Formula, Case, Method, Remark, Forward barrier [eV], Reverse barrier [eV], Reaction energy (final less initial state) [eV]
"threefold-coordinated Si atom bonded to two Si and one O, close to the interface of HfO₂/SiO₂ on Si(001)", "0.5 Å into the Si from interface 4, the lower (001) face of Si against SiO2, total charge 0, reaction: Si• + H2O → Si-OH + H", r2SCAN, "one path at one site in one model; the released atom ends up bonded, not free; not checked against measurements", 1.41, 1.59, -0.18